Calculated properties

At the r²SCAN+rVV10 level, an SnS-type monolayer of GeSe (at -2% strain along the zigzag axis with the other axis held, relaxed from a polar start) (remark: not checked against measurements) shows a shortest Ge-Se distance (Ge with 5 neighbors) of 2.53 Å and a longest Ge-Se distance (Ge with 5 neighbors) of 3.42 Å.